Calculated properties

According to DFT (r2SCAN), NbFe3Al2 in C2/m has a maximum magnetic moment on an individual atom of 2.29 μB, a magnetisation μ0M of 0.00 T and a modulus of the electron spin polarization P(EF) of 0.00 %.